Simulation summary

* aqueous oxidation of the Si-Si bond of Si(OH)3-SiH2BH3⁻ (a cluster model of boron-doped silicon) by peracetic acid, 3 further explicit waters, etchant at 1 mol/L, multistep oxidation: ωB97M-V/SMD//B3LYP-D4 (remark: this method missed its lab check) Gibbs free energy barrier at 25 °C (largest rise from the reactants or any preceding minimum) 89.6 kJ/mol, per-bond log10 TST rate (rate in s⁻¹) for 1 M etchant at T = 25 °C -2.9, Eyring log(k_2/M⁻¹ s⁻¹) per bond at 25 °C and infinite dilution -2.9
* Si(SiH₃)₃–Cl + HF reaction in water (Si–Cl cleavage, cluster model of Si following a halogen etch), 2 further explicit waters, etchant at 1 mol/L, associative path: ωB97M-V/SMD//B3LYP-D4 (remark: this method missed its lab check) Gibbs free energy barrier at 25 °C (largest rise from the reactants or any preceding minimum) 58.2 kJ/mol, per-bond log10 TST rate (rate in s⁻¹) for 1 M etchant at T = 25 °C 2.6, Eyring log(k_2/M⁻¹ s⁻¹) per bond at 25 °C and infinite dilution 2.6
* the aqueous cleavage of the Si-C bond of SiF3-C2H5 (a cluster model of a low-k film, as made or after a plasma) by water, 3 further explicit waters, in pure water, an alternative to the lowest path found, associative path: PBE0-D3(BJ)/SMD//B3LYP-D4 (remark: this method missed its lab check) Gibbs free energy barrier at 25 °C (largest rise from the reactants or any preceding minimum) 142.6 kJ/mol
* Si–B scission in SiF₃–BH₃⁻ by OH⁻ in aqueous solution (cluster model for boron-doped Si), 3 further explicit waters, etchant at 1 mol/L, associative path: r2SCAN-D4/SMD//B3LYP-D4 (remark: this method missed its lab check; continuum solvation is poor at so high a charge) Gibbs free energy barrier at 25 °C (largest rise from the reactants or any preceding minimum) 91.1 kJ/mol, per-bond log10 TST rate (rate in s⁻¹) for 1 M etchant at T = 25 °C -3.2
* Si-H bond oxidation by H₂O₂ in aqueous solution (Si cluster model Si(SiH₃)₃-H), 4 further explicit waters, etchant at 1 mol/L, an alternative to the lowest path found, one-step oxidation: ωB97M-V/C-PCM//B3LYP-D4 (remark: this method missed its lab check) Gibbs free energy barrier at 25 °C (largest rise from the reactants or any preceding minimum) 151.9 kJ/mol
* the aqueous cleavage of the Si-O bond of Si(OH)3-OPO(OH)2 (a cluster model of phosphosilicate glass) by OH⁻ with N(CH3)4⁺, 3 further explicit waters, etchant at 1 mol/L, its parts already together, associative path: ωB97M-V/SMD//B3LYP-D4 (remark: this method missed its lab check) Gibbs free energy barrier at 25 °C (largest rise from the reactants or any preceding minimum) 50.9 kJ/mol, base-10 logarithm of the per-bond Eyring rate in s⁻¹ at 25 °C and a pre-associated etchant concentration of 1 mol L⁻¹ 3.9
* the aqueous cleavage of the Si-Si bond of SiH2(SiH3)-SiH3 (a cluster model of silicon) by HF2⁻, 6 further explicit waters, etchant at 1 mol/L, an alternative to the lowest path found, direct path with no adduct: PBE0-D3(BJ)/SMD//B3LYP-D4 (remark: this method missed its lab check; rough, as a constrained structure stands in for a saddle) Gibbs free energy barrier at 25 °C (largest rise from the reactants or any preceding minimum) 118.3 kJ/mol
* F⁻-induced Ge–Si bond scission in the SiGe model cluster GeH₂(SiH₃)-SiH₃ in water, 2 further explicit waters, etchant at 1 mol/L, direct path with no adduct: r2SCAN-D4/SMD//B3LYP-D4 (remark: this method missed its lab check; ωB97M-V's barriers for Ge and SiGe are far above those from measured etch rates) Gibbs free energy barrier at 25 °C (largest rise from the reactants or any preceding minimum) 159.0 kJ/mol, per-bond log10 TST rate (rate in s⁻¹) for 1 M etchant at T = 25 °C -15.1
* wet-etch step in which aqueous HF₂⁻ breaks the Ta-O bond of the Ta₂O₅ cluster model TaO(OH)₂-OTaO(OH)₂, no further explicit waters, etchant at 1 mol/L, a path on which the metal first binds the new group: LC-ωPBE-D3(BJ)/SMD//B3LYP-D4 (remark: this method missed its lab check; rough, as its top isn't a saddle; the metal has fewer neighbors than in many solids, so may react far more easily than its film; the metal may hold too few waters; with so few waters the barrier may be far off; ωB97M-V's barriers on metals are below measured ones; forms with a further bridge, which can be much lower, were left out) Gibbs free energy barrier at 25 °C (largest rise from the reactants or any preceding minimum) 48.8 kJ/mol, per-bond log10 TST rate (rate in s⁻¹) for 1 M etchant at T = 25 °C 4.2
* rupture of the Si–O linkage of Si(OH)₂F-OH by H₃PO₄ acting together with H₃O⁺ in water, 3 further explicit waters, etchant at 1 mol/L, its parts already together, associative path: r2SCAN-D4/SMD//B3LYP-D4 (remark: this method missed its lab check) Gibbs free energy barrier at 25 °C (largest rise from the reactants or any preceding minimum) 46.7 kJ/mol, base-10 logarithm of the per-bond Eyring rate in s⁻¹ at 25 °C and a pre-associated etchant concentration of 1 mol L⁻¹ 4.6
* acetic-acid-assisted wet-etch step in which water cleaves the Si-O bond of SiF₃-OSiH₃, a cluster representing SiO₂, 3 further explicit waters, etchant at 1 mol/L, associative path: PBE0-D3(BJ)/SMD//B3LYP-D4 (remark: this method missed its lab check) Gibbs free energy barrier at 25 °C (largest rise from the reactants or any preceding minimum) 33.1 kJ/mol, per-bond log10 TST rate (rate in s⁻¹) for 1 M etchant at T = 25 °C 7.0
* the aqueous cleavage of the Si-O bond of SiH2(GeH3)-OH (a cluster model of SiGe) by acid hydrolysis with H3O⁺, 3 further explicit waters, etchant at 1 mol/L, associative path: r2SCAN-D4/SMD//B3LYP-D4 (remark: this method missed its lab check; probably too high, as the hydronium must stay beside the bond) Gibbs free energy barrier at 25 °C (largest rise from the reactants or any preceding minimum) 50.0 kJ/mol, per-bond log10 TST rate (rate in s⁻¹) for 1 M etchant at T = 25 °C 4.0
* reaction of SiF₃-OPO(OH)₂ (cluster model of phosphosilicate glass) with water, assisted by H₃PO₄, that cleaves the Si-O bond in aqueous solution, 3 further explicit waters, etchant at 1 mol/L, associative path: r2SCAN-D4/SMD//B3LYP-D4 (remark: this method missed its lab check) Gibbs free energy barrier at 25 °C (largest rise from the reactants or any preceding minimum, including off-path minima) 34.1 kJ/mol, per-bond log10 TST rate (rate in s⁻¹) for 1 M etchant at T = 25 °C 6.8
* the aqueous oxidation of the Si-P bond of SiH2(OH)-PH2 (a cluster model of phosphorus-doped silicon) by H2O2 with F⁻, 3 further explicit waters, etchant at 1 mol/L, its parts already together, multistep oxidation: LC-ωPBE-D3(BJ)/SMD//B3LYP-D4 (remark: this method missed its lab check) Gibbs free energy barrier at 25 °C (largest rise from the reactants or any preceding minimum) 100.0 kJ/mol, base-10 logarithm of the per-bond Eyring rate in s⁻¹ at 25 °C and a pre-associated etchant concentration of 1 mol L⁻¹ -4.7
* Ge–O bond cleavage in Ge(OH)F₂-OSiH₃ (a cluster model of SiGe oxide) by HF in aqueous solution, 3 further explicit waters, etchant at 1 mol/L, an alternative to the lowest path found, associative path: ωB97M-V/C-PCM//B3LYP-D4 (remark: this method missed its lab check) Gibbs free energy barrier at 25 °C (largest rise from the reactants or any preceding minimum) 52.9 kJ/mol
* wet-etch step cleaving the Ge-H bond of GeH₂(SiH₃)-H (SiGe cluster model) with HF and H₃O⁺ in water, 3 further explicit waters, etchant at 1 mol/L, its parts already together, direct path with no adduct: LC-ωPBE-D3(BJ)/SMD//B3LYP-D4 (remark: this method missed its lab check; ωB97M-V's barriers for Ge and SiGe are far above those from measured etch rates) Gibbs free energy barrier at 25 °C (largest rise from the reactants or any preceding minimum) 138.5 kJ/mol, base-10 logarithm of the per-bond Eyring rate in s⁻¹ at 25 °C and a pre-associated etchant concentration of 1 mol L⁻¹ -11.5